Calculated properties

At the PBEsol level, a neutral N interstitial in TaMoCN (P3m1) (32-atom cell, from the pure elements) shows an energy of formation of 3.7 eV.

At the r²SCAN level, neutral iron on the cobalt site in Ni4PtCo2Fe (P4mm) (32-atom supercell, elemental reference states) (remark: doubtful: it includes the strain energy of another functional's geometry) shows an energy of formation of -0.1 eV.

At the r2SCAN+SOC level, a neutral Ga interstitial in Sr2Au3Ga6 (P31m) (33-atom cell, from the pure elements) (remark: doubtful: it includes the strain energy of another functional's geometry) shows an energy of formation of 0.9 eV.

According to LDA, a neutral Ga interstitial in Ga3Al3P4Sb2 (Cm) (36-atom cell, from the pure elements) (remark: doubtful: it includes the strain energy of another functional's geometry) has an energy of formation of 2.4 eV.

At the PBEsol level, a neutral vacancy on the aluminum sublattice in TiAl (titanium aluminide) (I4_1/amd) (titanium-rich, 36 atoms/cell) shows an energy of formation of 2.1 eV.

According to PET-OMat-S (machine-learned potential), a neutral H interstitial in CoSe (P-3m1) (36-atom cell, Co-rich) (remark: doubtful: it includes the strain energy of another functional's geometry) has an energy of formation of 0.6 eV.

According to r2SCAN+D3(BJ)-ATM, a neutral vacancy on the platinum sublattice (site 2 of 5) in Pt12TaY3 (P4/mmm) (32-atom supercell, elemental reference states) has an energy of formation of 2.1 eV.

At the PBEsol level, neutral nickel on the germanium site in Ni3Mn2Ge (R-3m) (24-atom supercell, elemental reference states) shows an energy of formation of 1.1 eV.

According to TM, a neutral palladium self-interstitial in PdSrF6 (R-3) (32-atom supercell, elemental reference states) (remark: doubtful: it includes the strain energy of another functional's geometry) has an energy of formation of 1.3 eV.

At the r²SCAN level, a neutral Ir-on-Ni antisite (site 1 of 3) in IrNi5 (C2/m) (36-atom cell, Ir-rich) shows an energy of formation of 0.1 eV.

At the LAK level, a neutral Ba-on-Mg antisite (14-fold site) in Ba3SrMg4 (P4/mmm) (32-atom cell, from the pure elements) (remark: doubtful: it includes the strain energy of another functional's geometry) shows an energy of formation of 0.7 eV.

At the r2SCAN+rVV10 level, a neutral vacancy on the cobalt sublattice in CoRuSc4 (I422) (24-atom supercell, elemental reference states) shows an energy of formation of 1.2 eV.

According to r2SCAN+D3(BJ)-ATM, a neutral O interstitial in Ta14WMo (P4/mmm) (32-atom cell, from the pure elements) (remark: doubtful: it includes the strain energy of another functional's geometry) has an energy of formation of -3.7 eV.

At the PET-MAD-S 1.6 (machine-learned potential) level, a neutral nitrogen interstitial in Zn3Pt12Nb (P4/mmm) (32-atom supercell, elemental reference states) shows an energy of formation of 2.2 eV.

According to r²SCAN, a neutral oxygen interstitial in ordered Sn0.1Ge0.9 (Imm2) (germanium-rich, 30 atoms/cell) has an energy of formation of -1.4 eV.

At the rSCAN level, a neutral vacancy on the oxygen sublattice in monoclinic sodium hydroxide (P2_1/m) (24-atom supercell, elemental reference states) (remark: doubtful: it includes the strain energy of another functional's geometry) shows an energy of formation of 3.8 eV.